- P6_3/m Ba4Ta2O9 (0001) grown on F-43m GaN (111)A: r2SCAN+rVV10 with HSE06 band edges hole barrier from the film into the substrate -2.82 eV, electron barrier from the substrate into the film -0.23 eV
- Pnma GeSe (100) grown on R-3m Ba2NF (10-11): r2SCAN+rVV10 with HSE06 band edges hole barrier from the film into the substrate -0.60 eV, electron barrier from the substrate into the film -1.11 eV
- crystalline Hf3TiC4 electrode on ZrO2: r2SCAN (remark: a learned potential made the glass) vacuum work function of the electrode cleaved from the insulator 3.974 eV, unrelaxed work of separation 2.221 J/m²
- substitutional Si on the Ga site at the ZrB2(0001)/GaN(0001) interface, areal density 0.71 × 10¹⁴ cm⁻²: r2SCAN (remark: the reference site may not be converged; an idealized interface; this method failed its lab check on Si and Ge) bulk-to-interface segregation energy ΔE_seg (GaN bulk reference) -0.99 eV